formula  symmetry  system  method  result
GaNb4C3  P63/mmc, No. 194  +1.6% equibiaxial strain in (0001), other strain components zero  DFT-r2SCAN  density of electronic states g(E) within roughly 0.4 eV on either side of the Fermi level 0.314 states/eV per atom; energy difference ΔE with respect to the unstrained lattice 11.18 meV per atom; average of the two in-plane principal stresses (tension taken as positive) 8.554 GPa
Al6Ga2Mn  P-62m, No. 189  -  DFT-PBEsol  volume 15.6 Å³/atom